First-principles data

diamond cubic Si (Fd-3m), Sn on Si's site next to interstitial C, charge +1, spin 1/2, about Cs symmetry, nucleus: Si with 1 C at 1.83 Å, 3 Si at 2.33 to 2.65 Å and 1 Sn at 2.70 Å, 1.83 Å from the atom with the most spin | r2SCAN on HSE06 geometries (remark: sensitive to the k-mesh; rough, as it's sensitive to the k-mesh; the isotropic part lacks core polarization) | isotropic ²⁹Si hyperfine coupling a 35.8 MHz | axial ²⁹Si hyperfine coupling b (A∥ = a + 2b) -0.94 MHz